At the DFT-r2SCAN level, an O atom (bonded to 1 In and 2 Zn; to 1 In and 3 Zn without the defect; 2.95 Å from the defect) at an O vacancy with one H 3.5 Å away (charge -1; as H on metal; the missing O was bonded to 1 In and 3 Zn; the metals nearest to the vacant site are Zn at 1.5 Å, Zn at 2.0 Å, Zn at 2.1 Å, In at 2.1 Å and In at 3.5 Å) in amorphous ternary oxide containing indium and zinc in a mole ratio of 1 to 3 (remark: not checked against measurements; a learned potential made the glass; it may ionize in a larger cell; metals trap two of the electrons, and in HSE06 such forms are almost never as stable as charge +1; without the cell's charged background, about 0.2 eV higher per unit of positive charge; with the core hole its sign may differ) shows an O 1s BE shift (initial state only) vs. mean O BE of the defect-free film of -0.04 eV and an initial-state ΔBE(O 1s) vs. the same atom without the defect of -0.29 eV. According to DFT-r2SCAN, an O atom (bonded to 1 Ga and 2 Zn; 2.80 Å from the defect) at an O vacancy holding two H (charge 0; as two H on metals; the missing O was bonded to 1 Ga and 3 Zn; nearest metals Ga at 1.8 Å, Zn at 2.0 Å, Zn at 2.7 Å, Zn at 2.8 Å and Zn at 3.1 Å) in amorphous ternary oxide containing gallium and zinc in a mole ratio of 1 to 5 (remark: not checked against measurements; a learned potential made the glass; with the core hole its sign may differ) has an O 1s BE shift (initial state only) vs. mean O BE of the defect-free film of -0.10 eV and an initial-state ΔBE(O 1s) vs. the same atom without the defect of 0.10 eV. According to DFT-r2SCAN, an O atom (bonded to 1 In and 2 Ga; 3.64 Å from the defect) at an O vacancy (charge +2; the missing O was bonded to 4 In; nearest metals In at 2.1 Å, In at 2.2 Å, In at 2.2 Å, In at 2.2 Å and Ga at 3.4 Å) in amorphous In-Ga oxide (In:Ga = 1:1) (remark: not checked against measurements; a learned potential made the glass; without the cell's charged background, about 0.2 eV higher per unit of positive charge; with the core hole its sign may differ) has an O 1s BE shift (initial state only) vs. mean O BE of the defect-free film of -0.36 eV and an initial-state ΔBE(O 1s) vs. the same atom without the defect of -0.10 eV. At the DFT-r2SCAN level, an O atom (bonded to 4 In; 3.63 Å from the defect) at interstitial H (charge +1; as a hydroxyl; nearest metals In at 2.7 Å, Zn at 2.7 Å, Zn at 2.8 Å, In at 2.8 Å and In at 2.9 Å) in In-Ga-Zn oxide (amorphous, 4:1:1 metal atomic ratio) (remark: not checked against measurements; a learned potential made the glass; without the cell's charged background, about 0.2 eV higher per unit of positive charge; with the core hole its sign may differ) shows an O 1s BE shift (initial state only) vs. mean O BE of the defect-free film of 0.01 eV and an initial-state ΔBE(O 1s) vs. the same atom without the defect of 0.26 eV. At the DFT-r2SCAN level, an O atom (bonded to 2 In and 1 Ga; 1.66 Å from the defect) at interstitial H (charge -1; as a hydroxyl; nearest metals Ga at 2.3 Å, Zn at 2.6 Å, In at 2.7 Å, Ga at 2.8 Å and In at 2.8 Å) in In-Ga-Zn oxide (amorphous, 3:1:2 metal atomic ratio) (remark: not checked against measurements; a learned potential made the glass; it may ionize in a larger cell; metals trap two of the electrons, and in HSE06 such forms are almost never as stable as charge +1; without the cell's charged background, about 0.2 eV higher per unit of positive charge; with the core hole its sign may differ) shows an O 1s BE shift (initial state only) vs. mean O BE of the defect-free film of 0.06 eV and an initial-state ΔBE(O 1s) vs. the same atom without the defect of 0.35 eV. At the DFT-r2SCAN level, an O atom (bonded to 1 In, 1 Ga and 2 Zn; 2.64 Å from the defect) at an O vacancy with one H 3.4 Å away (charge -1; as H on metal; the missing O was bonded to 2 Ga and 2 Zn; the metals nearest to the vacant site are Zn at 1.3 Å, Zn at 1.6 Å, Ga at 2.3 Å, In at 2.8 Å and Ga at 3.2 Å) in a-InGaZnO₄ obtained at a quenching rate of 3 K ps⁻¹ (remark: not checked against measurements; a learned potential made the glass; it may ionize in a larger cell; metals trap two of the electrons, and in HSE06 such forms are almost never as stable as charge +1; without the cell's charged background, about 0.2 eV higher per unit of positive charge; with the core hole its sign may differ) shows an O 1s BE shift (initial state only) vs. mean O BE of the defect-free film of 0.05 eV and an initial-state ΔBE(O 1s) vs. the same atom without the defect of -0.11 eV. According to DFT-r2SCAN, an O atom (bonded to 3 In and 1 Ga; 2.89 Å from the defect) at interstitial H (charge -1; as H on metal; nearest metals Ga at 1.6 Å, In at 2.1 Å, In at 2.9 Å, Zn at 3.4 Å and Ga at 3.7 Å) in In-Ga-Zn oxide (amorphous, 2:1:3 metal atomic ratio) (remark: not checked against measurements; a learned potential made the glass; usually not the lowest form at this charge; includes a lasting rearrangement of the glass; without the cell's charged background, about 0.2 eV higher per unit of positive charge; with the core hole its sign may differ) has an O 1s BE shift (initial state only) vs. mean O BE of the defect-free film of 0.01 eV and an initial-state ΔBE(O 1s) vs. the same atom without the defect of 0.05 eV. At the DFT-r2SCAN level, an O atom (bonded to 3 Ga; 3.06 Å from the defect) at an O vacancy with one H 2.3 Å away (charge -1; as H on metal; the missing O was bonded to 1 In and 3 Ga; the metals nearest to the vacant site are Ga at 1.6 Å, Ga at 1.7 Å, Ga at 2.3 Å, In at 2.7 Å and Ga at 3.3 Å) in amorphous In-Ga oxide (In:Ga = 1:2) (remark: not checked against measurements; a learned potential made the glass; metals trap two of the electrons, and in HSE06 such forms are almost never as stable as charge +1; without the cell's charged background, about 0.2 eV higher per unit of positive charge; with the core hole its sign may differ) shows an O 1s BE shift (initial state only) vs. mean O BE of the defect-free film of -0.30 eV and an initial-state ΔBE(O 1s) vs. the same atom without the defect of -0.11 eV. According to DFT-r2SCAN, an O atom (bonded to 2 In and 2 Zn; to 3 In and 2 Zn without the defect; 2.58 Å from the defect) at an O vacancy holding two H (charge +2; as one H on metal and a hydroxyl; the missing O was bonded to 1 In, 1 Ga and 1 Zn; nearest metals Zn at 1.9 Å, Ga at 1.9 Å, In at 2.3 Å, Ga at 3.3 Å and In at 3.7 Å) in In-Ga-Zn oxide (amorphous, 3:2:1 metal atomic ratio) (remark: not checked against measurements; a learned potential made the glass; without the cell's charged background, about 0.2 eV higher per unit of positive charge; with the core hole its sign may differ) has an O 1s BE shift (initial state only) vs. mean O BE of the defect-free film of 0.32 eV and an initial-state ΔBE(O 1s) vs. the same atom without the defect of 0.42 eV. According to DFT-r2SCAN, an O atom (bonded to 2 In and 1 Ga; 3.01 Å from the defect) at an O vacancy (charge 0; the missing O was bonded to 4 In; nearest metals In at 1.8 Å, In at 1.9 Å, In at 2.3 Å, In at 2.8 Å and Zn at 3.8 Å) in amorphous In-Ga-Zn oxide (In:Ga:Zn = 3:1:1) (remark: not checked against measurements; a learned potential made the glass; the structure isn't a minimum in HSE06; includes a lasting rearrangement of the glass; with the core hole its sign may differ) has an O 1s BE shift (initial state only) vs. mean O BE of the defect-free film of -0.28 eV and an initial-state ΔBE(O 1s) vs. the same atom without the defect of -0.04 eV. At the DFT-r2SCAN level, an O atom (bonded to 2 Ga and 1 Zn; 2.35 Å from the defect) at interstitial H (charge -1; as H on metal; nearest metals Ga at 1.6 Å, Ga at 2.0 Å, Ga at 2.5 Å, Ga at 3.1 Å and Zn at 3.4 Å) in amorphous ternary oxide containing gallium and zinc in a mole ratio of 2 to 1 (remark: not checked against measurements; a learned potential made the glass; usually not the lowest form at this charge; without the cell's charged background, about 0.2 eV higher per unit of positive charge; with the core hole its sign may differ) shows an O 1s BE shift (initial state only) vs. mean O BE of the defect-free film of -0.14 eV and an initial-state ΔBE(O 1s) vs. the same atom without the defect of -0.19 eV. At the DFT-r2SCAN level, an O atom (bonded to 3 Ga and 1 Zn; 3.37 Å from the defect) at interstitial H (charge -1; as a hydroxyl; nearest metals Zn at 2.2 Å, Ga at 2.6 Å, Ga at 2.7 Å, Ga at 2.8 Å and Ga at 2.9 Å) in amorphous ternary oxide containing gallium and zinc in a mole ratio of 5 to 1 (remark: not checked against measurements; a learned potential made the glass; metals trap two of the electrons; includes a lasting rearrangement of the glass; without the cell's charged background, about 0.2 eV higher per unit of positive charge; with the core hole its sign may differ) shows an O 1s BE shift (initial state only) vs. mean O BE of the defect-free film of 0.04 eV and an initial-state ΔBE(O 1s) vs. the same atom without the defect of 0.10 eV.